Within HSE06, Sn2C3Si3 (space group Amm2) is found to have a density of states within about 0.2 eV of the Fermi level of 0.259 states/eV per atom.
Within r2SCAN, HgCdZnSe$_{3}$ (space group #44) is found to have a volume of 26.9 Å³/atom.
Li$_{2}$RaGeSe$_{4}$ (space group #121) (-1.6% uniaxial strain along [100]) was studied in HSE06, where its electron effective mass equals 0.40 m_e.
NpPd2Si2 (space group I4/mmm) (+1.2% biaxial strain in the (110) plane) was studied in PBEsol (remark: not the ground state), where its lattice constant a equals 4.006 Å, its lattice constant c equals 10.37 Å, its density equals 10.10 g/cm³, its mean distance to the nearest neighbour equals 2.519 Å, its shortest distance from Si to its first shell of neighbours equals 2.323 Å and its longest distance from Si to its first shell of neighbours equals 2.462 Å.
Within M06-SX, Hf$_{2}$MnIn (space group #123) is found to have a density of states within about 0.2 eV of the Fermi level of 0.203 states/eV per atom and a mean Fermi velocity of 5.410 10⁵ m/s.
Within SevenNet-0+D3(BJ) (machine-learned potential), CSe$_{2}$ (space group #62) (remark: doubtful: it relaxed to a cell whose proportions differ from the given one's by over 8%) is found to have a volume of 30.1 Å³/atom.
Co$_{3}$GaAl$_{2}$In (space group #12) (-4.5% biaxial strain in the (001) plane, other dimensions held) was studied in PBEsol, where its magnetic moment equals 0.10 μB/atom.
Within HSE06+D3(BJ), Hf$_{2}$Sn$_{3}$S$_{4}$Se$_{6}$ (space group #156) (-1.5% biaxial strain in the (0001) plane) is found to have a calculated smallest direct gap of 1.668 eV.